First-principles data

Q: What does r²SCAN give for the 121Sb Mössbauer effect in CuSb(PO$_{4}$)$_{2}$ [P2$_{1}$/m]?
A: The isomer shift against InSb (Sb) is -2.77 mm/s, the quadrupole coupling (Sb) is -2.15 mm/s, the field gradient Vzz (Sb) is 4.89 ×10²¹ V/m² and the field gradient's asymmetry (Sb) is 0.19.